formula  space group  theory  remark  energy of mixing from HgReO3 and HgMnO3 in the Pm-3m structure [meV/atom]
Hg₂MnReO₆  Fm3̄m  optB88-vdW  not the ground state; doubtful: it includes the strain energy of another functional's geometry  -47.67